Q: What does r2SCAN give for V3Co2 (space group C2/c)?
A: The density is 7.543 g/cm³, the mean distance to the nearest neighbour is 2.351 Å, the lattice constant a is 8.810 Å, the lattice constant b is 4.418 Å, the lattice constant c is 6.543 Å and the β of the conventional cell is 110.6 °.